{"formula": "Si2H6* → 2 SiH3* on acac-precovered Ru(0001) (1.9 acac/nm²)", "case": "1.59 nm² cell, acac: acetylacetonate", "xc": "RPBE//rev-vdW-DF2", "remark": "an adsorbate has partly split; it may split as it lands; the barrier may be too high, as the path starts above the reactants' lowest state; an earlier saddle may be higher", "forward activation barrier from the adsorbed reactant [eV]": 0.76}
{"formula": "Al(CH3)F2* → Al(CH3)F* + F* on Al/Ru-terminated RuAl(110)", "xc": "RPBE//rev-vdW-DF2", "remark": "the top lies below the separated reactants or products", "forward activation barrier from the adsorbed reactant [eV]": 0.52, "TS energy vs. gas-phase reactant [eV]": -0.29}
{"formula": "Ir(acac)3* → Ir(acac)2* + acac* on Zn-precovered Ir(111) (15.5 Zn/nm²)", "case": "1.61 nm² cell, acac: acetylacetonate", "xc": "RPBE//rev-vdW-DF2", "remark": "the reactant is unbound in this method, so this means little", "forward activation barrier from the adsorbed reactant [eV]": 3.52}
{"formula": "dissociation step *Rh(CO)2 → *Rh(CO) + *CO on the (100) facet of Rh", "xc": "optB88-vdW//rev-vdW-DF2", "remark": "the same calculation in rev-vdW-DF2 missed its lab check; an earlier saddle may be higher", "forward activation barrier from the adsorbed reactant [eV]": 0.22}